Within BEEF-vdW, Ga2 Ge2 La1 in P-3m1, trigonal (remark: doubtful: it includes the strain energy of another functional's geometry) is found to have a formation energy of -0.41 eV/atom.

C3 Hf2 Nb2 in C2/m, monoclinic was studied in PET-OMat-S (machine-learned potential), where its lowest optical phonon at the zone centre (negative if imaginary) equals 136.4 cm⁻¹.

Within TASK, a two-dimensional crystal of Br4 Cr1 Li1 in P2/m, monoclinic (1-layer) is found to have a largest spin moment on one atom of 3.341 μB.

The neutral germanium vacancy (V_{Ge}) (next to 5 Ge, 3 Mo and 2 Ti) in Ge4 Mo1 Ti1 in C2/m, monoclinic (36-site supercell, all Δμ = 0 relative to the elemental phases) was studied in SOGGA (remark: doubtful: it includes the strain energy of another functional's geometry), where its formation energy equals 2.77 eV.

The (110) surface plane of S3 Se1 Sn1 W1 in Imm2, orthorhombic (15.3 Å thick film) was studied in r2SCAN meta-GGA, where its work function equals 5.59 eV.

Se substituting for S (5-fold site) in Na2PdS2 in Cmc21 (1 in 20) was studied in HSE06 hybrid DFT, where its theoretical widest gap near the Fermi level equals 2.021 eV and its theoretical gap between filled and empty levels equals 2.021 eV.

Platinum at the palladium position (Pt_{Pd}) (site 3 of 4) in Al2 Pd9 Ti1 in P4/mmm, tetragonal (1 out of 36) was studied in r2SCAN meta-GGA, where its lattice constant a equals 3.888 Å, its lattice constant c equals 11.59 Å, its mean distance from the doped site to its 12 nearest neighbours equals 2.744 Å and its change in volume per atom equals 0.040 %.

Within HSE06 hybrid DFT, Al15 Ge1 Mg8 in C2, monoclinic is found to have a density of states within about 0.4 eV of the Fermi level of 0.380 states/eV per atom.

Within PET-OMat-S (machine-learned potential), the (001) surface plane of Ni13 V2 in P-1, triclinic (12.3 Å thick film) is found to have a surface energy of 2.46 J/m2.

Within rev-vdW-DF2, a substitutional scandium atom (Sc_{Au}) in fcc Au (1 out of 27) is found to have a density of states within about 0.4 eV of the Fermi level of 0.345 states/eV per atom.

The (100) surface plane of Cr1 Na2 O4 in I-42m, tetragonal (11.0 Å thick film) was studied in WC, where its ionization energy equals 6.36 eV.

Magnesium at the titanium position (Mg_{Ti}) (site 2 of 4) in Nb1 Ti9 Zn2 in P4/mmm, tetragonal (1 out of 18) was studied in HSE06 hybrid DFT, where its density of states within about 0.4 eV of the Fermi level equals 0.831 states/eV per atom.